{"formula": "Ge5Si", "sg": "Imm2", "xc": "GGA-PBE", "remark": "doubtful: it includes the strain energy of another functional's geometry", "E_f [eV per atom]": 0.02}
{"formula": "HfSe2Te2V", "sg": "Pm", "xc": "GGA-PBE", "remark": "doubtful: it includes the strain energy of another functional's geometry", "E_f [eV per atom]": -0.76}
{"formula": "HfN6Ta3Ti2", "sg": "Pmm2", "xc": "r²SCAN", "E_f [eV per atom]": -1.47}
{"formula": "zinc-blende Sn0.5Ge0.5", "xc": "PW91", "remark": "doubtful: it includes the strain energy of another functional's geometry", "E_f [eV per atom]": 0.03}
{"formula": "Hf3CN2", "sg": "Immm", "xc": "revPBE", "remark": "doubtful: it includes the strain energy of another functional's geometry", "E_f [eV per atom]": -1.43}
{"formula": "Al6As2PSb3", "sg": "Cm", "xc": "r²SCAN+rVV10", "remark": "doubtful: it includes the strain energy of another functional's geometry", "E_f [eV per atom]": -0.37}
{"formula": "AuCuSb2", "sg": "P-3m1", "xc": "GGA-PBEsol", "E_f [eV per atom]": -0.04}
{"formula": "scheelite zirconium orthogermanate", "xc": "BLYP", "remark": "doubtful: it includes the strain energy of another functional's geometry", "E_f [eV per atom]": -2.56}
{"formula": "ScSbSTe2", "sg": "R3m", "xc": "MACE-MPA-0 (machine-learned potential)", "remark": "doubtful: it includes the strain energy of another functional's geometry", "E_f [eV per atom]": -0.76}
{"formula": "ordered MgSn0.5Si0.5N2", "sg": "I-4", "xc": "PET-MAD-S 1.6 (machine-learned potential)", "E_f [eV per atom]": -0.91}
{"formula": "Fe2Co3Ni3", "sg": "P4mm", "xc": "SevenNet-l3i5 (machine-learned potential)", "E_f [eV per atom]": -0.05}
{"formula": "TaNbW6Si6Ge2", "sg": "Fmm2", "xc": "GGA-PBE", "remark": "doubtful: it includes the strain energy of another functional's geometry", "E_f [eV per atom]": 0.09}
{"formula": "Zn4Sn2SiGeN8", "sg": "P1", "xc": "PET-OMAD-S+D3(BJ) (machine-learned potential)", "E_f [eV per atom]": -0.41}
{"formula": "HfNbO8Ti2", "sg": "C222", "xc": "SevenNet-0 (machine-learned potential)", "E_f [eV per atom]": -3.03}
{"formula": "GeSiW", "sg": "I4mm", "xc": "PW91", "remark": "doubtful: it includes the strain energy of another functional's geometry", "E_f [eV per atom]": -0.06}
{"formula": "half-Heusler niobium iron antimonide", "xc": "MACE-MPA-0+D3(BJ) (machine-learned potential)", "E_f [eV per atom]": -0.41}
{"formula": "AsIn3NP", "sg": "P3m1", "xc": "PET-MAD-S 1.6 (machine-learned potential)", "E_f [eV per atom]": -0.11}
{"formula": "ordered In0.4Ga0.2Al0.4Sb", "sg": "Cm", "xc": "SCAN", "remark": "doubtful: it includes the strain energy of another functional's geometry", "E_f [eV per atom]": -0.18}
{"formula": "Al3AsIn3P3Sb2", "sg": "P31m", "xc": "r²SCAN", "E_f [eV per atom]": -0.34}
{"formula": "WSSe", "sg": "R3m", "case": "sheet, 1 layer", "xc": "LDA", "E_f [eV per atom]": -0.76}
{"formula": "Lu2N4O3Si3", "sg": "P-421m", "xc": "r²SCAN", "E_f [eV per atom]": -2.29}
{"formula": "MoSeTe", "sg": "P63mc", "case": "sheet, 1 layer", "xc": "LDA", "remark": "doubtful: it includes the strain energy of another functional's geometry", "E_f [eV per atom]": -0.40}
{"formula": "ordered AgAl0.5Ga0.5AsI", "sg": "C2", "xc": "r²SCAN", "remark": "doubtful: it includes the strain energy of another functional's geometry", "E_f [eV per atom]": -0.26}
{"formula": "Ir2NiSi6", "sg": "I4/mmm", "xc": "r²SCAN", "remark": "doubtful: it includes the strain energy of another functional's geometry", "E_f [eV per atom]": -0.49}
{"formula": "MoO5P", "sg": "P4/n", "xc": "GGA-PBEsol", "E_f [eV per atom]": -2.12}
{"formula": "Cs2I2Ni3P2", "sg": "Fmm2", "xc": "GGA-PBEsol", "E_f [eV per atom]": -0.52}
{"formula": "ordered Co2Hf0.5Zr0.5Si2", "sg": "Cmmm", "xc": "GGA-PBE", "E_f [eV per atom]": -0.79}
{"formula": "BiCdClS2", "sg": "Pnma", "xc": "SevenNet-0 (machine-learned potential)", "E_f [eV per atom]": -0.66}
{"formula": "AuCsLi2S2", "sg": "C2/m", "xc": "LDA", "remark": "doubtful: it includes the strain energy of another functional's geometry", "E_f [eV per atom]": -0.92}
{"formula": "Ti2PbBiO6", "sg": "R3", "case": "sheet, 1 layer", "xc": "r²SCAN", "remark": "doubtful: it includes the strain energy of another functional's geometry", "E_f [eV per atom]": -2.32}
{"formula": "monoclinic ZrO2", "sg": "P21/c", "xc": "GGA-PBE", "remark": "doubtful: it includes the strain energy of another functional's geometry", "E_f [eV per atom]": -3.45, "measured": "formation enthalpy -263.04 kcal/mol (α, monoclinic, single crystal, 298.15 K)"}
{"formula": "Sn3Ge4C3", "sg": "Cm", "xc": "LAK", "remark": "doubtful: it includes the strain energy of another functional's geometry", "E_f [eV per atom]": 0.66}